Simulation summary

compound, space group, case, functional, result
Y2S3, Pnma, "As substituting for S (5-fold site), 8.33% As", r2SCAN+D3(BJ)-ATM, computed gap between filled and empty levels 0.060 eV
tiemannite (HgSe), -, "Be_{Hg} defect, site fraction 1/16", HSE06, computed gap between filled and empty levels 0.030 eV
Ga5AlP3Sb3, Pmm2, "neutral P vacancy (site 3 of 3), 24-atom cell", PBEsol, computed gap between filled and empty levels 0.000 eV
Y8CGe3Te4, R-3m, "neutral V_{Te} defect (site 1 of 2), 32-atom supercell", SOGGA, computed gap between filled and empty levels 0.000 eV
Al5InAs5Sb, Cm, "neutral V_{As} defect (site 2 of 5), 36-atom supercell", HSE06, computed gap between filled and empty levels 0.000 eV
Hg2Zn4SeTe5, P3m1, "Sb substituting for Zn (site 1 of 4), 1 in 12", HSE06, computed gap between filled and empty levels 0.000 eV
BaAg2TiF8, P2/m, "V substituting for Ti, 1 in 4", WC, computed gap between filled and empty levels 0.281 eV
In2CuAuTe4, I-42m, "Zn_{In} defect, site fraction 1/8", PBEsol, computed gap between filled and empty levels 0.000 eV
MgZnAl4O8, R3m, "N substituting for O (next to 2 Al, 1 Mg and 1 Zn), 1 in 16", HSE06, computed gap between filled and empty levels 2.134 eV; net spin moment of the cell 1 μB; largest spin moment on one atom 0.491 μB
wurtzite BP, P63mc, "neutral P_{i} defect, 36-atom supercell", GFN1-xTB (tight binding), computed gap between filled and empty levels 0.000 eV
AlInSc6N8, P-42m, "neutral V_{Sc} defect (site 2 of 3), 32-atom supercell", HSE06, computed gap between filled and empty levels 0.000 eV
SrWO4, C2/c, "Ag substituting for W, 1 in 4", r2SCAN+D3(BJ), computed gap between filled and empty levels 0.912 eV